First-principles data

| Compound | System | Functional | Remark | Result |
|---|---|---|---|---|
| Bi-doped Si3Ge (P-4m2, 2.08% of Si sites substituted, 7.5×10²⁰ cm⁻³) | ordered alloy, periodic array of neutral dopants, site beside 2 Si and 2 Ge, at the undoped r2SCAN lattice, site symmetry mm2, no spin-orbit coupling | r2SCAN meta-GGA | not checked against measurements; another form is close in energy, and other methods may prefer it | number of free electrons donated by each dopant atom 1 |
| 2H-WS2 (P63/mmc) containing 2.3×10²¹ cm⁻³ substitutional Br_S defects (6.25% of S sites) | layered bulk, periodic dopants (q = 0), undoped r2SCAN+rVV10 cell, w/o SOC | r2SCAN on r2SCAN+rVV10 geometries | not checked against measurements; one dopant per cell can't show mixed charge states | number of free electrons donated by each dopant atom 1 |
| InAs:Se (F-43m, [Se] = 1.1×10²¹ cm⁻³, 6.25% of the As sublattice) | regular array of uncharged dopant atoms, r2SCAN+rVV10-optimized cell of the undoped host, spin-orbit effects omitted | LAK on r2SCAN geometries | not checked against measurements | number of free electrons donated by each dopant atom 1 |
| InP (F-43m) with S replacing 3.7% of the P atoms (7.3×10²⁰ cm⁻³) | regular array of uncharged dopant atoms, r2SCAN+rVV10-optimized cell of the undoped host, spin-orbit effects omitted | HSE06 on r2SCAN geometries | not checked against measurements | number of free electrons donated by each dopant atom 1; calculated host bandgap before doping 1.401 eV |
| SnO2 (tetragonal, P42/mnm) with 3.12% Cl occupancy of the O site (1.7×10²¹ cm⁻³) | neutral dopant superlattice, r2SCAN cell parameters of the undoped host, mm2 (C2v) symmetry at the dopant, SOC excluded | LAK on r2SCAN geometries | not checked against measurements; another form is close in energy, and other methods may prefer it | number of free electrons donated by each dopant atom 1 |
| InAs (F-43m) with Si replacing 1.56% of the In atoms (2.8×10²⁰ cm⁻³) | regular array of uncharged dopant atoms, r2SCAN+rVV10-optimized cell of the undoped host, spin-orbit effects omitted | TASK on r2SCAN geometries | not checked against measurements | number of free electrons donated by each dopant atom 1 |
| SiGe (F-43m) with Sb replacing 1.56% of the Ge atoms (3.7×10²⁰ cm⁻³) | ordered alloy, neutral dopants in a periodic supercell, undoped r2SCAN lattice parameters, without SOC | r2SCAN meta-GGA | not checked against measurements | number of free electrons donated by each dopant atom 1 |
| InGaZnO4:Ce (R3m, 25% substitution on the In site, [Ce] = 3.1×10²¹ cm⁻³) | crystalline, Ga and Zn in distinct layers, ordered neutral dopants, lattice constants fixed at pristine r2SCAN values, SOC neglected | r2SCAN meta-GGA | not checked against measurements; one dopant per cell can't show mixed charge states; dopant states pin the Fermi level, so the carrier count is an estimate | number of free electrons donated by each dopant atom 0.21 |